Computed values

At the PBE+D3 level, a (1 1 0)-oriented ordered Ge0.5Si0.5O2 surface (C2221) (d_slab = 15.2 Å) (remark: doubtful: it includes the strain energy of another functional's geometry) shows a surface energy per unit area of 1.03 J m⁻².

According to GGA-PBEsol, the (101) surface of EuFe2As2 (I4/mmm) (11.0 Å film) has a surface energy per unit area of 1.52 J m⁻².

At the rVV10 level, a (0001)-oriented hexagonal WSi2 surface (P6422) (d_slab = 6.6 Å) (remark: doubtful: it includes the strain energy of another functional's geometry) shows a surface energy per unit area of 2.12 J m⁻².

At the optB86b-vdW level, the (10-10) surface of hcp Sr (P63/mmc) (3.6 Å film) (remark: doubtful: it includes the strain energy of another functional's geometry) shows a surface energy per unit area of 0.43 J m⁻².

According to rev-vdW-DF2, the (001) surface of Ta2NbSi6 (C222) (6.6 Å film) (remark: doubtful: it includes the strain energy of another functional's geometry) has a surface energy per unit area of 2.66 J m⁻².

According to GGA-PBEsol, a (11-20)-oriented ordered Al0.5Ga0.5N surface (P3m1) (d_slab = 7.9 Å) has a surface energy per unit area of 2.14 J m⁻².

According to GGA-PBEsol, a (1 0 0)-oriented RuB2 surface (Pmmn) (d_slab = 7.1 Å) has a surface energy per unit area of 2.94 J m⁻².

At the GGA-PBE level, the (110) surface of zinc-blende ZnSe (F-43m) (13.9 Å film) (remark: doubtful: it includes the strain energy of another functional's geometry) shows a surface energy per unit area of 0.38 J m⁻². Measurements on it find a surface energy of 0.6 J/m² ((110) face, fracture energy, fracture experiments).

According to GGA-PBE, a (0 1 0)-oriented ordered W0.8Mo0.2 surface (Fmmm) (d_slab = 9.0 Å) has a surface energy per unit area of 3.19 J m⁻².

At the PBE+D3 level, a (11-20)-oriented Cd2AsCl surface (P3m1) (d_slab = 4.4 Å) (remark: doubtful: it includes the strain energy of another functional's geometry) shows a surface energy per unit area of 0.33 J m⁻².

According to r²SCAN, a (0 0 1)-oriented B20 NiSi surface (P213) (d_slab = 6.7 Å) has a surface energy per unit area of 0.96 J m⁻².

At the PET-MAD-S 1.6 (machine-learned potential) level, a (11-20)-oriented HfSiC2 surface (R3m) (d_slab = 8.2 Å) shows a surface energy per unit area of 1.61 J m⁻².

At the GGA-PBE level, a (11-20)-oriented MgInAlO4 surface (R3m) (d_slab = 5.0 Å) shows a surface energy per unit area of 1.18 J m⁻².

At the LAK level, a (0 1 0)-oriented Ge3SSeTe surface (Cm) (d_slab = 6.0 Å) (remark: doubtful: it includes the strain energy of another functional's geometry) shows a surface energy per unit area of 0.28 J m⁻².

At the GGA-PBEsol level, a (10-10)-oriented Pt2Al3 surface (P-3m1) (d_slab = 3.7 Å) (remark: doubtful: it includes the strain energy of another functional's geometry) shows a surface energy per unit area of 2.13 J m⁻².

At the LDA level, the (001) surface of PdTe2 (Pa-3) (6.6 Å film) (remark: doubtful: it includes the strain energy of another functional's geometry) shows a surface energy per unit area of 0.52 J m⁻².